- SrCu₂Sn₂ (C2/m): r2SCAN+rVV10 crystallographic density Dx 6.83 g/cm^3, energy relative to competing phases 0 meV per atom, cohesive energy (E_coh) 3.82 eV/atom, density of states at the Fermi energy 0.37 per eV per atom
- Nb₃AlC₂ (P6₃/mmc): r²SCAN crystallographic density Dx 6.79 g/cm^3, cohesive energy (E_coh) 6.99 eV/atom, density of states at the Fermi energy 0.238 per eV per atom
- Li₃MgAl₈ (P3m1): r²SCAN crystallographic density Dx 1.98 g/cm^3, energy relative to competing phases 54 meV per atom, cohesive energy (E_coh) 2.98 eV/atom, density of states at the Fermi energy 0.35 per eV per atom
- Hf2VAl3 (R-3m): PBEsol crystallographic density Dx 8.00 g/cm^3, energy relative to competing phases -1 meV per atom, density of states at the Fermi energy 0.42 per eV per atom